formula, symmetry, functional, remark, result
FeUGeN, "P4/nmm, No. 129", DFT (r2SCAN), -, free-carrier plasma frequency 2.74 eV; Fermi velocity vF (rms) 2.38 ×10⁵ m/s; bulk resistivity × electron mean free path 16.8 ×10⁻¹⁶ Ω m²; smallest principal plasma frequency 2.19 eV; largest principal plasma frequency 2.98 eV; electrical resistivity times electron mean free path (ρ·λ) for transport along the best axis 14.6 ×10⁻¹⁶ Ω m²
PmLuSe3, Cmcm, hybrid DFT (HSE06), 4f levels left out, computed min. direct gap 1.56 eV
SnRh₅Si, "P4/mmm, No. 123", DFT (r2SCAN), -, shear modulus G 81.9 GPa; E 219 GPa; Poisson's ratio 0.34; mass per unit volume 10.6 g/cm3; bulk modulus −V(∂P/∂V) 221 GPa; universal anisotropy factor AU 0.25
Ru₂O₃F₃, "R3̄, No. 148", DFT (r2SCAN), -, mean Bader charge on ruthenium atoms 2.12 e; mean Bader charge on oxygen atoms -0.76 e; mean Bader charge on fluorine atoms -0.66 e